Simulation summary

Within HSE06+D3, ScAlO2Cl2 [Pmm2, orthorhombic] is found to have a calculated smallest direct gap of 5.621 eV.
In2Ga3Al2As7 [R3m] was studied in DFT-HSE06, where its calculated smallest direct gap equals 0.850 eV.
Ca4Sn2SeO7 [Pm] was studied in DFT (LDA), where its calculated smallest direct gap equals 0.287 eV.
Within DFT-HSE06, Be2Zn2Se3Te [R3m] is found to have a calculated smallest direct gap of 1.899 eV.
Within rSCAN, CaSiAs2 [I-42d, tetragonal] is found to have a calculated smallest direct gap of 1.778 eV.
Within DFT (LDA), cristobalite-type BAsO4 [I-4] (+1.2% biaxial strain in the (110) plane) is found to have a calculated smallest direct gap of 4.757 eV.
BaAg2SnS2Se2 [C2, monoclinic] (-1% (001) biaxial strain) was studied in DFT-PBEsol (remark: doubtful: the gap is so narrow that the bands may be crossed or inverted), where its calculated smallest direct gap equals 0.336 eV.
Within optB88-vdW, PbSi5 [C2/m, monoclinic] is found to have a calculated smallest direct gap of 0.210 eV.
Within DD-r2SCANH, HfSn3S8 [R-3m, rhombohedral] is found to have a calculated smallest direct gap of 1.994 eV.
Rb2PdTe2 [Immm, orthorhombic] was studied in r2SCANh, where its calculated smallest direct gap equals 1.999 eV.
Al2S2Se [Cc, monoclinic] (lattice fixed to that of Ga2S2Se) was studied in r2SCAN+SOC, where its calculated smallest direct gap equals 3.420 eV.
Within HSE06+D3(BJ), N2S3O2 [C2/c, monoclinic] is found to have a calculated smallest direct gap of 2.544 eV.